According to HSE06+D3, C₁₆H₄Cl₄N₄ [P-1, triclinic] (P = 4 GPa) has a theoretical smallest direct gap of 2.303 eV.
At the PET-OMat-S (machine-learned potential) level, Pd₅Ni₅Ta₂ [Pmmm, orthorhombic] (uniaxial strain ∥ [010]: -2%) shows a volume of 14 Å^3/atom.
At the DFT (PBEsol) level, Mn₂C [Pnnm, orthorhombic] (uniaxial strain ∥ [010]: +1.6%) shows a volume of 9 Å^3/atom.
At the DFT (r2SCAN) level, Ni₃Co₂Ru₂ [Cmmm, orthorhombic] shows a net spin moment of 1.2 μB per atom.
At the hybrid DFT (HSE06) level, CoS [P42/mmc] shows a density of states N(E) averaged over approximately EF ± 0.2 eV of 0.579 states/eV per atom and an average electron speed at the Fermi level of 3.867 10⁵ m/s.
According to PET-OMat-S (machine-learned potential), AlInPAs [P3m1, trigonal] (same cell size and shape as InAlPSb) has a second-order elastic constant C44 of 26.92 GPa, a VRH Poisson's ratio of 0.163, a polycrystalline longitudinal sound velocity of 4.520 km s⁻¹, a transverse wave speed cT in a polycrystalline solid of 2.869 km s⁻¹ and a Debye temperature ΘD from the average sound velocity of 309.6 K.
At the HLE16 level, BaLiOH [P4/nmm, tetragonal] shows a mean electronic dielectric constant ε∞ of 3.591, an orientationally averaged refractive index in the long-wavelength limit of 1.895 and a birefringence (ne − no) of -0.014.
At the PET-OMat-S (machine-learned potential) level, CdPb₃SSe₃ [P4mm, tetragonal] (ε_biax = +0.5% in the (001) plane) shows an elastic strain energy of 0.511 meV atom⁻¹ and a direction-averaged in-plane stress σip (positive for tension) of 0.581 GPa.
At the hybrid DFT (HSE06) level, Zn₃Mn₂MgS₂Se₄ [Cm, monoclinic] shows a net spin moment of 0.8 μB per atom.
At the hybrid DFT (HSE06) level, Au4Si2TeSe5 [Cm] shows a theoretical smallest direct gap of 0.690 eV and a hole eff. mass (directional harmonic avg.) of 0.393 m₀.
At the hybrid DFT (HSE06) level, Sr₂Ba₂Se₃Te [I4/mmm, tetragonal] (P = 2 GPa) shows a volume change of -4.662 %.
According to SevenNet-0 (machine-learned potential), Li2TeF6 [P-31m] (P-31m order with 33% unlike pairs) (remark: doubtful: it relaxed to a cell whose proportions differ from the given one's by over 8%) has a formation energy of -2.0 eV atom⁻¹.